| crystal | space group | system | functional | remark | result |
|---|---|---|---|---|---|
| perovskite CaNiH3 | - | spin-orbit: if heavy | phonons alone in r²SCAN, at 300 K | - | phonon-limited resistivity at 300 K in r2SCAN, with any correction for spin-orbit coupling 2.64 μΩ cm; mean free path of electrons at 300 K in r2SCAN, with any correction for spin-orbit coupling 57.9 nm |
| COS | R3m, no. 160 | - | HSE06+D3 | - | computed least direct gap 6.25 eV; density 1.54 g/cm³; energy above competing phases 197 meV/atom |
| CsTlTi4V6O24 | R-3, no. 148 | temperature: 300 | Boltzmann equation in r²SCAN+U | - | mean lattice thermal conductivity at 300 K by the Boltzmann equation in r2SCAN+U 1.25 W/(m K); lattice thermal conductivity in its worst direction at 300 K by the Boltzmann equation in r2SCAN+U 1.23 W/(m K); ratio of the best direction's lattice thermal conductivity to the worst's at 300 K by the Boltzmann equation in r2SCAN+U 1.05; mean width of the phonons, as a share of their frequency, in r2SCAN+U at 300 K 5.8 %; share of the lattice thermal conductivity that is tunnelling between modes in r2SCAN+U at 300 K 68 % |
| Nb3As2Te2 | R3m, no. 160 | - | r²SCAN | - | logarithmic mean energy of the phonons that couple in r2SCAN 14.6 meV; London penetration depth without defects in r2SCAN 119 nm; coherence length without defects in r2SCAN 82 nm; spread of the superconducting gap over the Fermi surface in r2SCAN 65 %; product of λ and the phonons' mean square energy in r2SCAN 199 meV² |
| Cu3CdSi4O12 | Im-3, no. 204 | - | r²SCAN+U | the magnetic order is undecided | net magnetic moment 0.15 μB/atom |
| BaLaTaVO6 | Pc, no. 7 | temperature: 300 | Boltzmann equation in PET-OMat, on a structure that the potential relaxed and DFT didn't | - | mean lattice thermal conductivity at 300 K by the Boltzmann equation in a learned potential 2.15 W/(m K); lattice thermal conductivity in its best direction at 300 K by the Boltzmann equation in a learned potential 2.27 W/(m K); lattice thermal conductivity in its worst direction at 300 K by the Boltzmann equation in a learned potential 1.99 W/(m K); ratio of the best direction's lattice thermal conductivity to the worst's at 300 K by the Boltzmann equation in a learned potential 1.14; mean lattice thermal conductivity with one isotope of each element at 300 K by the Boltzmann equation in a learned potential 2.15 W/(m K); mean width of the phonons, as a share of their frequency, at 300 K by the Boltzmann equation in a learned potential 3.62 % |
| BaAg5 | P6/mmm | - | r²SCAN+rVV10 | - | density 8.45 g/cm³; energy above competing phases -11 meV/atom; cohesive energy 3.15 eV/atom; states at Fermi level 0.56 per eV per atom |
| YAsO3 | P21/c, no. 14 | - | r²SCAN+rVV10 | - | computed band gap 3.16 eV |